First-principles data

Within DFT (r2SCAN), ZnTe (F-43m) (in shear on (111) along [-1-12], other stresses relaxed) is found to have a length of the most stretched Zn–Te bond at 35% shear strain of 3.019 angstrom.